Simulation summary

transition-state theory on r2SCAN+rVV10 run on a-HfSiO4, reaction Si-O + HCl → Si-Cl + H-O of one molecule with one Si-O bond, at a typical Si–O–Si linkage of 138°, breaking bond 1.62 Å, target Si bonded to 4 O, leaving O to 2 Si (remark: not checked against measurements; a learned potential made the glass; other bonds change too; the search is unsure in glasses with a metal; includes the molecule's move from another atom, where it may react more easily; rough, as the saddle's unstable mode wasn't resolved; the attacked bond doesn't fully break; no tunnelling or back reaction) finished: log₁₀ k (k in s⁻¹, from the reactant complex, 400 °C) = 5.9, log₁₀ k (k in s⁻¹, from the reactant complex, 900 °C) = 8.9
BEEF-vdW + harmonic transition-state theory on rescaled rev-vdW-DF2 geometries and vibrations run on near-surface diffusion of atomic C into the W(100) slab, carbon coverage 1.2 nm⁻², from the most favorable site on the surface to the most favorable one at most 2.15 Å beneath it (remark: the same calculation in rev-vdW-DF2 missed its lab check) finished: decadic logarithm of the 200 °C rate coefficient in s⁻¹ = -15.3, decadic logarithm of the 300 °C rate coefficient in s⁻¹ = -10.3, decadic logarithm of the 400 °C rate coefficient in s⁻¹ = -6.8
r2SCAN+rVV10 + harmonic transition-state theory on rescaled rev-vdW-DF2 geometries and vibrations run on inward diffusion of Cl at the Al-terminated Al3Ti(110) surface, 1.4 Cl atoms/nm², from its most stable site on the surface to that 2.15 to 5 Å deep (remark: not checked against measurements; the saddle leads to a state with a displaced host atom) finished: decadic logarithm of the 200 °C rate coefficient in s⁻¹ = -52.5, decadic logarithm of the 300 °C rate coefficient in s⁻¹ = -41.3, decadic logarithm of the 400 °C rate coefficient in s⁻¹ = -33.5
transition-state theory on r2SCAN+rVV10 run on a-CaMgSi2O6, reaction Si-O + NH3 → Si-NH2 + H-O of one molecule with one Si-O bond, for one 1.7 Å Si–O bond chosen for its low-energy transition state, attacked Si coordinated by 5 O, leaving O by 2 Si, Si–O–Si angle 126° (remark: not checked against measurements; a learned potential made the glass; other bonds change too; may be several orders of magnitude too high; the search is unsure in glasses with a metal; includes the molecule's move from another atom, where it may react more easily; rough, as the saddle's unstable mode wasn't resolved; no tunnelling or back reaction) finished: log₁₀ k (k in s⁻¹, from the reactant complex, 25 °C) = 3.2
rev-vdW-DF2 + harmonic transition-state theory run on N diffusing inward at the Si-terminated hexagonal MoSi2(10-11) surface, 5.6 nitrogen adatoms per square nanometer (4 per cell), all left on the surface but the most weakly bound, which moves from its best buried site no deeper than 2.15 Å to its best site 2.15 to 4.3 Å deep (remark: not checked against measurements; the layer reconstructs the surface, and other reconstructions may be lower; metastable, as a structure with another adatom moved lies lower; a lower route may have been missed) finished: decadic logarithm of the 200 °C rate coefficient in s⁻¹ = -9.9, decadic logarithm of the 300 °C rate coefficient in s⁻¹ = -5.9, decadic logarithm of the 400 °C rate coefficient in s⁻¹ = -3.1
transition-state theory on r2SCAN+rVV10 run on amorphous SiBCN containing 8 atomic percent hydrogen (modeled as Si28B24N54C8H10), reaction Si-C + CH3OH → Si-OCH3 + H-C of one molecule with one Si-C bond, attack at the Si of one SiN2C2 unit, 1.9 Å bond taken as typical, leaving C attached to 2 B and 2 Si at 95°, 115° and 130° to this bond (remark: not checked against measurements; the glass is a bond-switching model; other bonds change too; this glass's gap and easiest reactions may be those of defects; includes the molecule's move from another atom, where it may react more easily; the attacked bond doesn't fully break; no tunnelling or back reaction) finished: log₁₀ k (k in s⁻¹, from the reactant complex, 400 °C) = -7.1, log₁₀ k (k in s⁻¹, from the reactant complex, 900 °C) = 0.8
r2SCAN+rVV10 + harmonic transition-state theory on rescaled rev-vdW-DF2 geometries and vibrations run on diffusion of O toward the bulk at the Si/Ti-terminated Ti5Si3(0001) surface, weakest-bound atom of a 10.4 atoms/nm² O adlayer (5 per supercell), from its preferred adsorption site to its preferred subsurface site in the top 2.15 Å, others still adsorbed (remark: not checked against measurements; the slab may have a lower magnetic state; metastable, as a structure with one of the layer's atoms under the surface lies lower; the saddle leads to a state with another adatom moved) finished: decadic logarithm of the 200 °C rate coefficient in s⁻¹ = 5.0, decadic logarithm of the 300 °C rate coefficient in s⁻¹ = 6.4, decadic logarithm of the 400 °C rate coefficient in s⁻¹ = 7.4
transition-state theory on r2SCAN+rVV10 run on amorphous WO3, reaction W-O + H2O → W-OH + H-O of one molecule with one W-O bond, at one 1.83 Å bond picked as typical, with the attacked W bonded to 6 O, and the leaving O to 2 W at an angle of 112° to the bond (remark: not checked against measurements; a learned potential made the glass; other bonds change too; its cells are open ones, with large voids; the search is unsure in glasses with a metal; includes the molecule's move from another atom, where it may react more easily; the attacked bond doesn't fully break; no tunnelling or back reaction) finished: log₁₀ k (k in s⁻¹, from the reactant complex, 400 °C) = 1.3, log₁₀ k (k in s⁻¹, from the reactant complex, 900 °C) = 6.5